Computed values

G0W0@r2SCAN run on trigonal Sb2Te in P-3m1 finished: G0W0 electron lifetime at 2 eV = 10.1 fs, G0W0 electron inelastic mean free path at 2 eV = 12.1 nm, G0W0 electron inelastic mean free path at 5 eV = 2.3 nm, G0W0 hole lifetime at 2 eV = 6.0 fs, hot-hole inelastic mean free path λh at 2 eV from one-shot GW = 6.8 nm
r2SCAN+rVV10 run on Al3SbTe3 in Amm2 finished: magnetic moment per atom = 0.00 μ_B/atom
DFT-r2SCAN run on rhombohedral Sc3Se5Y2 in R-3m finished: 300 K resistivity of 8-nm-wide square nanowires calculated with the r²SCAN functional = 72.0 μΩ·cm
DFT-r2SCAN run on tetragonal Ag2CuTi6 in I4/mmm finished: E_f = -0.07 eV/atom
Boltzmann equation in PET-MAD, on a structure that the potential relaxed and DFT didn't run on cubic BeSe in F-43m, temperature: 300, grain: 20 finished: direction-averaged κL for 20 nm grains at 300 K from the phonon BTE with an MLIP = 13.31 W/m·K
r2SCAN+rVV10 run on Ge3SiS8 in P-4m2, (102) surface finished: surface energy σ = 0.58 J/m^2
r2SCAN, for the best-conducting or the mean polarisation run on tetragonal CaLaLi5Te2 in P4/nmm finished: lowest plasmon energy for the electric field along the most conductive direction or averaged over directions = 2.50 eV
B3LYP run on tetragonal BaN2Zr in P4/nmm finished: volume = 18.7 Å³ per atom